Calculations on ordered Rb₀.₅K₀.₅FeCl₄ (C2/m, monoclinic) with r2SCAN+U+rVV10 yield an average Rb Bader charge of 0.89 e, an average K Bader charge of 0.89 e, an average Fe Bader charge of 1.62 e and an average Cl Bader charge of -0.63 e. With r2SCAN+rVV10, we obtain for Tl2BeSnSe4 (I-4) an average Tl Bader charge of 0.59 e, an average Be Bader charge of 1.63 e, an average Sn Bader charge of 1.22 e and an average Se Bader charge of -1.01 e. Calculations on ordered Sr₁.₅Ca₀.₅Ag (C2/m, monoclinic) with r²SCAN yield an average Sr Bader charge of 0.85 e, an average Ca Bader charge of 0.89 e and an average Ag Bader charge of -1.72 e. Calculations on AlZnAg₂Se₄ (I-4, tetragonal) with r2SCAN+rVV10 yield an average Ag Bader charge of 0.37 e, an average Zn Bader charge of 0.82 e, an average Al Bader charge of 2.22 e and an average Se Bader charge of -0.94 e.